Relaxed structures from a DFT study of interstitial O near the interface of HfO2/SiO2 on Si(110)

They can include metastable forms and reference structures, such as a clean host or a free molecule. Learned potentials proposed many of the starting structures, and made any amorphous part.

A periodic cell (H4Hf34O131Si122), relaxed in r2SCAN:
291
Lattice="10.8885 0 0 0 11.549 0 -0.6497 0.8591 35.8661" pbc="T T T"
Si 2.355 5.86 0.163
Si 7.979 6.004 0.219
Si 6.661 7.974 0.247
Si 6.721 3.958 0.285
Si 1.107 7.905 0.285
Si 2.49 9.842 0.258
Si 7.853 10.034 0.334
Si 1.193 0.223 0.531
Si 6.445 0.383 0.469
Si 8.065 2.043 0.47
Si 2.538 2.138 0.461
Si 1.061 3.945 0.527
Si 3.887 5.967 2.07
Si 5.326 4.073 2.235
Si 9.287 5.979 2.236
Si 5.267 7.911 2.179
Si 3.846 9.802 2.221
Si 10.667 7.918 2.259
Si 9.275 9.858 2.267
Si 5.144 0.212 2.367
Si 10.716 0.176 2.42
Si 9.385 2.106 2.389
Si 3.896 2.188 2.359
Si 10.651 4.061 2.434
Si 2.556 5.995 4.105
Si 6.599 0.195 4.222
Si 7.949 2.127 4.243
Si 6.623 4.08 4.202
Si 7.973 6.003 4.188
Si 1.149 7.9 4.187
Si 6.582 7.9 4.159
Si 2.53 9.804 4.196
Si 7.955 9.818 4.215
Si 1.207 0.197 4.28
Si 2.511 2.168 4.256
Si 1.169 4.097 4.295
Si 5.248 0.213 6.14
Si 5.258 4.077 6.122
Si 3.883 5.993 6.088
Si 9.33 6.003 6.125
Si 5.251 7.906 6.101
Si 10.714 7.908 6.143
Si 3.902 9.827 6.129
Si 9.33 9.825 6.145
Si 10.696 0.208 6.152
Si 9.337 2.143 6.168
Si 3.902 2.151 6.151
Si 10.694 4.082 6.215
Si 1.202 0.212 8.03
Si 7.969 6.006 8.04
Si 6.586 7.91 8.038
Si 6.607 0.222 8.062
Si 2.551 2.15 8.077
Si 7.98 2.148 8.104
Si 1.186 4.071 8.138
Si 6.616 4.071 8.053
Si 2.558 5.984 8.067
Si 1.205 7.923 8.065
Si 2.563 9.841 8.079
Si 7.954 9.829 8.074
Si 9.397 6.028 9.911
Si 10.686 11.749 9.883
Si 9.391 2.145 10.017
Si 3.876 2.159 10.029
Si 5.296 4.051 10.006
Si 3.9 5.957 10.034
Si -0.15 7.949 9.985
Si 5.232 7.912 9.973
Si 9.332 9.841 9.992
Si 5.255 11.775 9.987
Si -0.18 4.099 10.074
Si 3.893 9.85 10.054
Si 6.854 4.046 11.806
Si 8.075 6.034 11.808
Si 6.682 7.912 11.813
Si 1.115 11.749 11.773
Si 2.352 2.194 11.862
Si 1.23 7.91 11.907
Si 6.665 11.797 11.863
Si 8.111 2.078 11.996
Si 2.528 5.979 11.988
Si 8.027 9.847 11.972
Si 2.533 9.875 12.021
Si 1.017 4.1 12.131
Si 5.359 4.144 13.514
Si 5.167 0.494 13.627
Si 3.823 2.381 13.604
Si 5.387 8.045 13.738
Si -0.119 11.709 13.738
Si 9.272 6.029 13.813
Si 4.058 6.055 13.793
Si -0.07 7.811 13.837
Si 4.125 9.98 13.82
Si 9.475 9.702 13.895
Si 9.24 1.909 14.132
Si 10.424 4.019 14.146
O 1.261 11.798 14.701
H 5.906 0.796 14.856
H 8.272 6.233 14.899
O 6.359 8.333 15.037
O 3.283 2.821 15.139
O 5.628 4.006 15.185
O 0.854 7.839 15.238
O 3.482 5.518 15.277
O 8.745 9.355 15.345
O 8.27 1.496 15.43
O 3.951 9.823 15.467
O 0.209 4.275 15.662
Si 4.103 4.085 15.829
Si 7.262 9.26 16.005
O 6.835 10.83 16.134
Si 1.261 11.541 16.288
O 0.44 10.16 16.494
Si 0.98 8.636 16.633
Si 7.639 0.605 16.655
O 0.502 1.201 16.977
Si 3.493 9.977 16.99
O 2.689 11.39 17.021
Si -0.233 4.524 17.185
O 2.491 8.712 17.216
O 9.3 5.415 17.333
O 4.079 4.016 17.419
O 7.174 8.579 17.456
O 6.599 1.464 17.577
O 8.806 11.632 17.659
O 0.068 7.996 17.775
O 10.321 3.17 18
O 0.92 5.27 18.034
O 4.553 10.016 18.22
Si 0.465 1.994 18.36
Si 8.641 5.826 18.731
O 7.047 5.972 18.766
O 1.919 2.448 18.949
Si 6.586 1.899 19.146
O 9.009 7.402 19.163
Hf 3.704 3.892 19.332
Hf 6.919 8.038 19.322
Si 10.533 8.004 19.311
O 7.334 3.288 19.361
Hf 9.148 11.137 19.52
O -0.074 1.069 19.621
Si 1.157 5.476 19.64
O 5.046 2.161 19.731
O 2.74 5.591 19.786
O 4.859 8.028 19.842
Si 4.318 9.607 19.795
O 10.44 9.447 20.039
O 7.757 9.71 20.02
O 7.344 0.737 20.056
O 9.049 5.067 20.104
O 0.516 6.91 20.113
O 2.784 9.738 20.233
O 0.532 4.256 20.515
O 5.036 4.997 20.515
Hf 7.022 4.706 20.739
O 5.287 10.314 20.878
Hf 1.575 1.694 21
O 2.985 3.134 21.109
O 6.797 6.887 21.18
O 9.164 11.293 21.539
O 3.116 0.616 21.598
Hf 4.71 6.808 21.604
Hf 4.582 2.186 21.843
Hf 6.995 11.004 21.812
O 6.357 3.176 22.019
Hf 10.063 4.651 21.977
O 0.724 11.335 22.052
O 9.514 7.506 22.197
Hf 2.438 10.173 22.156
Hf 10.011 9.445 22.306
O 8.08 5.098 22.494
O 3.426 8.203 22.472
O 5.56 0.686 22.696
O 9.341 2.845 22.694
O 0.96 2.32 22.794
O 3.517 5.64 22.834
O 7.861 9.418 22.78
O 0.573 5.566 22.94
O 1.004 8.754 22.856
Hf 10.121 0.892 23.142
Hf 7.876 7.154 23.204
O 5.753 7.405 23.331
O 8.025 0.745 23.475
Hf 1.819 6.962 23.515
Hf 7.474 2.801 23.715
O 3.865 2.779 23.755
O 3.531 10.383 23.845
O 9.945 10.557 24.018
Hf 4.601 8.725 24.376
O 6.026 10.282 24.352
O 6.102 4.413 24.491
Hf 4.141 4.759 24.527
Hf 4.738 12.01 24.614
Hf 1.764 2.435 24.693
O 8.634 5.972 24.756
O 0.072 1.307 24.942
O 3.359 7.05 24.987
O 8.724 8.436 24.962
Hf 8.013 10.366 24.962
O 6.332 1.679 25.18
O 2.166 4.337 25.219
O 2.862 0.952 25.283
O 0.746 6.825 25.316
O 8.326 3.324 25.479
Hf 7.305 5.143 26.069
O 6.228 6.812 26.078
Hf 9.778 7.149 26.051
O 8.766 11.962 26.136
O 4.637 9.072 26.372
O 4.135 5.268 26.579
O 4.761 11.547 26.56
Hf 7.483 1.955 26.811
Hf 1.99 5.796 26.761
O 7.289 9.978 26.795
Hf -0.234 12.123 26.864
O 1.24 2.074 27.043
O 1.573 10.867 27.175
O 4.051 2.514 27.276
Hf 4.714 7.257 27.263
O 6.588 3.741 27.443
O 8.706 5.972 27.403
Hf 3.078 0.802 27.459
O 0.361 5.084 27.648
O 2.553 7.568 27.623
O -0.271 8.12 27.56
O 9.471 2.034 27.788
Hf 5.697 10.279 27.808
Hf 1.247 9.11 28.191
Hf 4.697 4.024 28.306
O 6.658 0.895 28.404
O 10.294 10.741 28.386
O 2.698 4.626 28.471
O 10.055 2.94 28.75
Hf 1.283 3.283 28.728
O 5.217 5.976 28.834
O 5.407 8.511 28.766
O 4.062 11.333 29.014
Hf 9.642 5.253 29.061
O 2.42 1.767 29.403
Si 9.57 10.619 29.826
O 8.013 4.512 29.902
O 7.994 10.972 29.922
Si 7.146 0.801 29.979
O 1.721 8.942 30.08
O 4.75 3.148 30.247
O 0.352 4.27 30.288
O 9.649 9.091 30.256
Hf 5.497 7.157 30.439
O 8.107 1.995 30.456
O 9.746 6.609 30.46
Hf 3.96 1.028 30.595
O 7.344 7.69 30.765
O -0.454 11.599 30.769
O 5.869 12.204 30.926
Si 8.919 7.877 31.028
Si 8.064 3.473 31.131
O 4.014 8.185 31.186
Si 2.436 8.346 31.416
O 5.057 5.497 31.528
Si 5.209 3.92 31.663
Si 0.087 3.742 31.817
O 0.535 2.19 31.905
O 1.792 6.911 31.857
O 6.744 3.562 32.05
O 9.371 3.8 32.058
O 3.162 11.715 32.148
Si -0.221 0.777 32.177
O 9.039 8.254 32.604
O 2.177 9.309 32.691
O 4.275 3.122 32.756
O 1.041 4.582 32.809
O 9.23 1.008 32.893
Si 2.237 10.849 33.149
O 0.724 11.421 33.104
Si 1.27 6.153 33.178
O -0.199 6.605 33.649
Si 9.555 7.677 34.002
Si 4.284 3.061 34.391
Si 8.944 1.117 34.478
O 2.254 6.417 34.464
O 2.708 10.873 34.712
O 8.356 6.93 34.795
O 4.989 1.696 34.938
O 8.13 2.463 34.889
O 2.758 3.067 34.918
O 5.067 4.406 34.888
H 5.096 8.817 34.932
O 10.216 8.835 34.928
O 8.178 11.304 34.922
O -0.494 1.261 35.148
H -0.554 4.628 35.272

A periodic cell (H4Hf34O131Si122), relaxed in HSE06:
291
Lattice="10.8885 0 0 0 11.549 0 -0.6497 0.8591 35.8661" pbc="T T T"
Si 2.369 5.843 0.166
Si 6.736 3.949 0.329
Si 7.99 5.994 0.271
Si 1.149 7.897 0.328
Si 6.68 7.967 0.272
Si 2.507 9.853 0.264
Si 7.872 10.026 0.355
Si 6.47 0.372 0.516
Si 8.077 2.038 0.517
Si 2.57 2.125 0.452
Si 1.087 3.928 0.537
Si 1.201 0.221 0.553
Si 3.901 5.953 2.076
Si 5.277 7.898 2.19
Si 3.863 9.793 2.228
Si 5.331 4.059 2.259
Si 9.313 5.968 2.266
Si 10.695 7.906 2.288
Si 9.305 9.846 2.276
Si 5.155 0.2 2.397
Si 10.74 0.167 2.447
Si 9.411 2.093 2.419
Si 3.907 2.173 2.368
Si 10.674 4.047 2.443
Si 2.572 5.979 4.109
Si 6.62 0.179 4.236
Si 6.638 4.065 4.216
Si 7.988 5.987 4.204
Si 1.169 7.884 4.208
Si 6.597 7.885 4.162
Si 2.547 9.788 4.201
Si 7.972 9.801 4.215
Si 1.227 0.181 4.299
Si 7.963 2.114 4.258
Si 2.523 2.153 4.262
Si 1.187 4.083 4.303
Si 5.263 0.195 6.143
Si 3.918 2.132 6.149
Si 5.27 4.059 6.128
Si 3.898 5.974 6.089
Si 9.343 5.983 6.133
Si 5.264 7.886 6.098
Si 10.725 7.888 6.149
Si 3.919 9.808 6.127
Si 9.344 9.806 6.143
Si 10.706 0.189 6.157
Si 9.351 2.125 6.175
Si 10.706 4.064 6.217
Si 1.215 0.191 8.025
Si 7.977 5.982 8.039
Si 6.598 7.887 8.029
Si 6.62 0.201 8.058
Si 2.562 2.129 8.069
Si 7.989 2.127 8.103
Si 1.198 4.048 8.134
Si 6.627 4.049 8.054
Si 2.568 5.961 8.062
Si 1.217 7.9 8.059
Si 2.573 9.82 8.067
Si 7.964 9.807 8.063
Si 9.407 5.998 9.9
Si 10.693 11.727 9.869
Si 3.886 2.137 10.017
Si 9.399 2.121 10.01
Si 5.301 4.027 9.999
Si 3.908 5.931 10.026
Si -0.143 7.919 9.969
Si 5.24 7.886 9.954
Si 3.903 9.826 10.033
Si 9.345 9.816 9.972
Si 5.26 11.752 9.972
Si -0.17 4.072 10.065
Si 2.365 2.171 11.848
Si 6.852 4.022 11.796
Si 8.083 5.999 11.792
Si 6.697 7.879 11.782
Si 1.124 11.731 11.753
Si 6.666 11.769 11.842
Si 1.243 7.871 11.876
Si 8.031 9.823 11.935
Si 8.103 2.055 11.975
Si 2.541 5.941 11.981
Si 2.525 9.845 11.979
Si 1.025 4.072 12.118
Si 5.37 4.105 13.521
Si 5.158 0.446 13.598
Si 3.834 2.349 13.594
Si 5.385 8.007 13.687
Si -0.128 11.711 13.702
Si 4.068 6.009 13.793
Si 9.281 5.996 13.793
Si -0.074 7.781 13.785
Si 9.491 9.686 13.836
Si 4.11 9.931 13.758
Si 9.226 1.896 14.103
Si 10.44 3.991 14.136
O 1.232 11.867 14.677
H 5.893 0.713 14.836
H 8.29 6.204 14.885
O 6.358 8.321 14.975
O 3.296 2.787 15.124
O 5.633 3.965 15.189
O 0.836 7.798 15.19
O 3.507 5.48 15.282
O 8.752 9.327 15.274
O 8.269 1.472 15.405
O 3.893 9.737 15.392
O 0.242 4.226 15.645
Si 4.111 4.04 15.836
Si 7.277 9.232 15.933
O 6.858 10.795 16.092
Si 1.257 11.536 16.245
O 0.442 10.148 16.375
Si 7.638 0.575 16.623
Si 0.941 8.622 16.565
Si 3.459 9.922 16.915
O 2.696 11.353 16.943
O 0.508 1.141 17.026
Si -0.14 4.501 17.178
O 2.437 8.681 17.178
O 9.393 5.387 17.33
O 4.053 3.936 17.426
O 7.194 8.528 17.369
O 6.564 1.407 17.528
O 8.794 11.624 17.646
O -0.019 8.036 17.695
O 10.419 3.169 18.023
O 1.037 5.264 17.986
O 4.527 9.941 18.133
Si 0.482 1.938 18.403
Si 8.656 5.78 18.689
O 7.065 5.907 18.651
O 1.939 2.331 19.011
Si 6.554 1.811 19.101
O 8.999 7.353 19.141
Hf 6.88 7.96 19.199
Si 10.501 8.015 19.244
O 7.335 3.182 19.318
Hf 3.665 3.759 19.344
Hf 9.131 11.128 19.506
O -0.097 1.025 19.647
Si 1.242 5.544 19.589
O 5.038 2.074 19.721
O 4.826 7.951 19.724
Si 4.266 9.52 19.699
O 2.825 5.576 19.812
O 7.729 9.631 19.946
O 7.289 0.635 19.996
O 0.584 6.98 19.998
O 10.394 9.447 19.985
O 9.018 5.018 20.067
O 2.767 9.774 20.174
O 0.578 4.373 20.474
O 5.039 4.83 20.485
Hf 7.017 4.58 20.689
O 5.265 10.196 20.778
O 6.734 6.749 21.035
Hf 1.64 1.48 21.052
O 3.026 2.972 21.139
Hf 4.563 6.675 21.485
O 9.07 11.284 21.542
Hf 6.948 10.802 21.678
O 3.204 12.028 21.713
Hf 4.642 2.062 21.886
Hf 10.119 4.743 21.917
O 6.417 3.074 22.018
O 0.746 11.21 21.991
O 9.557 7.462 22.103
O 3.156 7.977 22.11
Hf 2.508 10.018 22.175
Hf 10.031 9.449 22.281
O 8.081 5.04 22.489
O 9.49 2.939 22.656
O 7.842 9.255 22.702
O 5.698 12.081 22.696
O 1.052 2.145 22.829
Hf 7.757 7.14 22.845
O 3.525 5.549 22.858
O 0.589 5.572 22.979
O 0.979 8.781 22.971
O 5.653 7.444 23.14
Hf 10.147 0.902 23.183
Hf 1.843 6.982 23.503
O 8.221 1.011 23.749
Hf 7.633 2.981 23.685
O 3.95 2.711 23.758
O 3.774 10.102 23.787
O 9.837 10.562 23.924
O 6.113 4.571 24.413
Hf 4.129 4.659 24.516
Hf 4.838 8.574 24.632
O 6.221 10.232 24.602
Hf 1.844 2.273 24.749
O 8.409 6.612 24.718
Hf 4.919 11.894 24.667
O 3.344 7.144 24.918
O 0.103 1.201 25.004
O 2.986 0.754 25.209
O 6.372 1.806 25.203
O 2.166 4.249 25.206
Hf 8.146 10.566 25.319
O 0.74 6.837 25.373
O 8.344 3.653 25.486
O 9.39 9.102 25.847
Hf 7.189 5.431 25.991
O 5.963 7.07 25.971
Hf 9.809 7.287 26.11
O 8.785 12.149 26.441
O 4.073 5.321 26.572
O 4.52 9.117 26.602
O 4.914 11.586 26.636
Hf 1.914 5.696 26.733
Hf 7.487 2.262 26.776
O 1.442 2.012 26.898
Hf -0.139 12.108 27.029
O 4.114 2.515 27.108
O 7.278 10.101 27.064
O 6.474 4.046 27.299
O 8.604 6.126 27.328
O 1.593 10.836 27.293
Hf 3.17 0.805 27.441
Hf 4.546 7.256 27.435
O 0.264 4.931 27.584
O 2.489 7.481 27.662
O 9.947 2.536 27.789
O -0.223 7.592 27.991
Hf 5.615 10.215 27.952
Hf 4.596 4 28.252
Hf 1.118 9.046 28.269
O 2.578 4.465 28.362
O 10.311 10.469 28.446
O 6.681 1.619 28.489
Hf 1.051 3.176 28.605
O -0.451 1.588 28.789
O 5.379 8.44 28.914
Hf 9.785 5.742 28.997
O 5.041 5.948 28.951
O 4.176 11.4 29.059
O 2.485 1.8 29.303
O 7.982 11.338 29.641
O 8.269 4.665 29.706
Si 9.426 10.639 29.81
Si 7.188 1.162 29.957
O 0.166 4.302 30.122
O 1.69 8.981 30.091
O 4.653 3.245 30.256
O 9.051 9.184 30.303
Hf 3.991 1.142 30.597
O 8.22 2.222 30.581
Hf 5.347 7.131 30.585
O 9.739 6.796 30.654
O 5.93 0.88 30.907
O -0.542 11.442 30.865
Si 8.121 3.772 31.035
O 7.191 7.462 31.093
Si 8.729 7.913 31.217
O 3.962 8.319 31.286
Si 2.384 8.452 31.475
O 0.366 2.272 31.709
Si 0.007 3.853 31.701
Si 5.122 4.022 31.651
O 4.702 5.55 31.654
O 6.728 3.965 31.817
O 1.75 7.02 31.889
Si -0.284 0.841 32.134
O 9.341 4.067 32.079
O 3.215 11.791 32.152
O 1.044 4.645 32.65
O 8.979 8.368 32.748
O 2.049 9.459 32.68
O 4.401 3.075 32.783
O 9.215 1.066 32.926
Si 2.234 10.989 33.147
O 0.777 11.673 33.099
Si 1.241 6.182 33.16
O -0.222 6.622 33.657
Si 9.551 7.691 34.076
Si 4.339 3.044 34.416
Si 8.932 1.13 34.506
O 2.225 6.396 34.454
O 2.696 10.93 34.711
O 8.123 2.473 34.928
O 2.801 3.058 34.916
O 5.103 4.391 34.922
O 8.38 6.907 34.867
H 5.128 8.806 34.948
O 8.158 11.313 34.925
O 5.021 1.683 34.987
O 10.236 8.826 35.003
O -0.527 1.245 35.212
H -0.515 4.62 35.271

A periodic cell (H4Hf34O131Si122, charge -2), relaxed in HSE06:
291
Lattice="10.8885 0 0 0 11.549 0 -0.6497 0.8591 35.8661" pbc="T T T"
Si 2.357 5.766 0.15
Si 7.979 5.956 0.208
Si 6.723 3.9 0.304
Si 1.138 7.834 0.278
Si 6.651 7.918 0.274
Si 2.503 9.794 0.254
Si 7.837 9.975 0.376
Si 6.439 0.331 0.514
Si 8.062 1.982 0.496
Si 2.53 2.061 0.507
Si 1.182 0.147 0.575
Si 1.06 3.867 0.562
Si 3.882 5.9 2.074
Si 9.293 5.93 2.23
Si 5.256 7.849 2.196
Si 3.843 9.745 2.234
Si 5.332 4.019 2.257
Si 10.688 7.861 2.257
Si 9.283 9.795 2.289
Si 5.139 0.153 2.405
Si 9.389 2.049 2.412
Si 3.902 2.132 2.392
Si 10.715 0.117 2.461
Si 10.647 4.008 2.458
Si 2.559 5.942 4.108
Si 6.607 0.14 4.239
Si 6.63 4.032 4.215
Si 7.98 5.955 4.185
Si 1.152 7.847 4.193
Si 6.58 7.845 4.165
Si 2.531 9.751 4.206
Si 7.958 9.76 4.227
Si 1.212 0.146 4.305
Si 2.509 2.121 4.274
Si 7.95 2.076 4.257
Si 1.168 4.05 4.311
Si 5.251 0.167 6.146
Si 5.262 4.034 6.127
Si 3.883 5.946 6.089
Si 9.331 5.958 6.123
Si 5.251 7.858 6.101
Si 10.718 7.861 6.145
Si 3.905 9.78 6.132
Si 10.697 0.162 6.165
Si 3.907 2.107 6.156
Si 9.339 2.098 6.175
Si 10.695 4.038 6.224
Si 9.334 9.777 6.15
Si 7.97 5.967 8.034
Si 6.587 7.87 8.031
Si 1.208 11.722 8.032
Si 2.557 2.112 8.077
Si 7.981 2.109 8.106
Si 1.189 4.03 8.14
Si 6.619 4.033 8.052
Si 2.56 5.944 8.065
Si 1.209 7.883 8.061
Si 2.567 9.802 8.078
Si 7.957 9.788 8.07
Si 6.61 11.731 8.061
Si 9.402 5.993 9.897
Si 10.689 11.717 9.874
Si 3.882 2.128 10.022
Si 9.393 2.112 10.014
Si 5.299 4.02 9.999
Si 3.902 5.923 10.027
Si -0.146 7.913 9.975
Si 5.233 7.879 9.957
Si 3.893 9.817 10.049
Si 9.338 9.807 9.979
Si 5.256 11.74 9.978
Si -0.177 4.066 10.069
Si 2.353 2.17 11.842
Si 6.86 4.022 11.787
Si 8.086 6.006 11.793
Si 6.694 7.883 11.781
Si 1.115 11.728 11.76
Si 6.667 11.764 11.845
Si 1.238 7.875 11.889
Si 8.104 2.052 11.982
Si 2.537 5.945 11.98
Si 2.525 9.848 12.007
Si 8.038 9.82 11.95
Si 1.017 4.075 12.122
Si 5.366 4.117 13.495
Si 5.159 0.461 13.596
Si 3.831 2.361 13.575
Si 5.395 8.028 13.695
Si -0.13 11.728 13.715
Si 4.077 6.026 13.782
Si 9.283 6.014 13.797
Si -0.055 7.794 13.821
Si 4.119 9.948 13.798
Si 9.504 9.697 13.862
Si 9.216 1.908 14.122
Si 10.429 4.003 14.14
O 1.242 11.89 14.661
H 5.899 0.75 14.825
H 8.277 6.215 14.874
O 6.397 8.35 14.947
O 3.296 2.806 15.094
O 5.635 3.971 15.152
O 0.874 7.813 15.204
O 3.515 5.488 15.257
O 8.764 9.346 15.288
O 8.25 1.508 15.408
O 3.962 9.765 15.432
O 0.233 4.251 15.628
Si 4.119 4.049 15.825
Si 7.282 9.265 15.951
O 6.868 10.834 16.064
Si 1.276 11.561 16.239
O 0.481 10.161 16.345
Si 0.985 8.644 16.591
Si 7.644 0.601 16.652
O 2.723 11.398 16.913
O 0.516 1.164 17
Si 3.505 9.978 16.959
Si -0.171 4.523 17.171
O 2.485 8.729 17.19
O 9.359 5.403 17.29
O 4.077 3.948 17.398
O 7.179 8.561 17.367
O 6.577 1.425 17.561
O 8.821 11.639 17.623
O 0.028 8.062 17.712
O 10.408 3.171 17.981
O 0.992 5.302 17.961
O 4.567 10.057 18.168
Si 0.502 1.966 18.387
O 7.075 5.969 18.639
Si 8.661 5.812 18.677
O 1.96 2.367 18.962
Si 6.566 1.865 19.142
O 9.029 7.385 19.119
Hf 6.912 8.023 19.244
O 7.315 3.259 19.301
Hf 3.712 3.814 19.345
Si 10.528 8.043 19.27
Hf 9.138 11.144 19.512
O -0.072 1.059 19.625
Si 1.225 5.539 19.575
O 5.047 2.119 19.743
O 2.81 5.594 19.73
O 4.874 8.096 19.767
Si 4.36 9.682 19.775
O 7.777 9.685 19.929
O 7.348 0.718 20.028
O 9.05 5.02 20.024
O 0.598 6.983 20.002
O 10.452 9.495 19.962
O 2.852 9.943 20.214
O 0.579 4.342 20.434
O 5.047 4.924 20.47
Hf 7.033 4.657 20.699
O 5.371 10.355 20.834
O 6.766 6.827 21.011
Hf 1.634 1.558 21.052
O 3.008 3.062 21.093
Hf 4.576 6.775 21.515
O 9.151 11.341 21.523
O 3.194 0.602 21.788
Hf 7.042 10.994 21.839
Hf 10.114 4.6 21.923
Hf 4.592 2.202 21.956
O 6.405 3.173 22.012
O 0.772 11.306 22.029
O 9.599 7.625 22.063
O 3.163 8.066 22.078
Hf 2.542 10.097 22.227
Hf 10.077 9.552 22.314
O 8.168 5.167 22.397
O 5.673 0.691 22.748
O 9.35 2.859 22.683
O 7.88 9.365 22.716
O 0.995 2.306 22.77
O 3.465 5.632 22.793
Hf 7.835 7.224 22.812
O 0.519 5.595 22.916
O 1.017 8.852 22.988
O 5.69 7.495 23.12
Hf 10.178 0.961 23.21
Hf 1.799 6.999 23.48
O 8.128 0.808 23.624
O 3.868 2.902 23.744
Hf 7.455 2.813 23.767
O 3.792 10.132 23.819
O 9.919 10.634 23.977
O 6.038 4.599 24.356
Hf 4.081 4.879 24.553
Hf 4.881 8.599 24.646
O 6.245 10.275 24.597
O 8.424 6.656 24.658
Hf 4.96 11.936 24.722
Hf 1.881 2.391 24.75
O 3.389 7.139 24.828
O 0.146 1.318 24.982
O 3.03 0.857 25.189
O 6.398 1.779 25.217
O 2.145 4.362 25.241
O 8.291 3.696 25.337
O 0.757 6.843 25.317
Hf 8.162 10.703 25.339
O 9.268 9.122 25.781
Hf 7.212 5.426 25.867
O 5.946 7.057 25.905
Hf 9.826 7.35 26.101
O 8.886 0.752 26.454
O 4.019 5.384 26.626
O 4.593 9.111 26.615
O 4.889 11.571 26.668
O 1.509 2.095 26.863
Hf 1.847 5.739 26.86
Hf 7.66 2.442 27.02
O 4.165 2.546 27.123
O 7.302 10.262 27.092
Hf -0.034 12.098 27.07
O 6.403 4.156 27.24
O 8.582 6.182 27.272
O 1.703 10.849 27.294
Hf 3.21 0.856 27.447
Hf 4.613 7.251 27.459
O 0.262 4.826 27.641
O 2.596 7.52 27.692
O -0.009 7.679 27.768
O 8.952 3.413 28.028
Hf 5.641 10.237 27.983
Hf 4.594 4.02 28.288
Hf 1.232 9.069 28.276
O 2.606 4.505 28.445
O -0.506 10.435 28.414
O 6.667 1.59 28.568
O -0.162 1.543 28.666
Hf 1.087 3.103 28.678
Hf 9.407 5.189 28.87
O 5.454 8.446 28.945
O 5.072 5.953 28.987
O 4.188 11.381 29.086
O 2.606 1.841 29.338
O 8.068 11.315 29.671
Si 9.502 10.586 29.777
Si 7.23 1.112 30.006
O 7.853 4.686 30.108
O 0.045 4.113 30.176
O 1.715 8.943 30.154
O 9.157 9.106 30.218
O 4.756 3.206 30.325
O 9.636 6.602 30.351
Hf 4.053 1.105 30.619
Hf 5.424 7.097 30.598
O 8.22 2.159 30.722
O -0.477 11.335 30.891
O 5.975 0.765 30.956
Si 8.817 7.777 31.041
O 7.228 7.533 31.129
Si 8.012 3.657 31.307
O 3.978 8.199 31.329
Si 2.404 8.379 31.503
O 4.878 5.499 31.722
O 0.373 2.171 31.839
Si -0.039 3.736 31.753
Si 5.155 3.942 31.75
O 1.718 6.97 31.948
O 6.679 3.658 32.227
O 9.325 3.959 32.247
O 3.226 11.75 32.177
Si -0.261 12.267 32.163
O 9.216 8.176 32.585
O 1.045 4.553 32.653
O 2.135 9.374 32.749
O 4.245 3.054 32.815
O 9.22 0.905 32.952
Si 1.254 6.071 33.18
Si 2.269 10.921 33.159
O 0.783 11.547 33.158
O -0.181 6.466 33.807
Si 9.589 7.595 34.004
Si 4.266 2.994 34.431
Si 8.926 1.037 34.511
O 2.262 6.273 34.478
O 2.731 10.894 34.743
O 8.33 6.918 34.783
O 8.109 2.381 34.929
O 4.976 1.64 35.002
O 2.745 2.991 34.977
O 5.035 4.335 34.958
H 5.089 8.779 34.959
O 10.23 8.752 34.957
O 8.148 11.232 34.966
O -0.55 1.185 35.248
H -0.557 4.509 35.32
